First-principles data

At the rev-vdW-DF2 level, atomic P on the Ru(10-10) surface (1.4 P atoms/nm², most stable site) shows a lowest of the three P normal-mode frequencies in a rigid host of 163 cm⁻¹, a frequency ν of the second stiffest of the three localized P modes with the host held fixed of 207 cm⁻¹ and a largest of the three phosphorus vibration frequencies in the rigid-lattice approximation of 332 cm⁻¹.